DFT results

With r2SCAN, we obtain for CoNiTi₂O₆ (space group R3) (under uniaxial strain of +3.6% in the [0001] direction) (remark: not the ground state) a calculated band gap of 1.41 eV.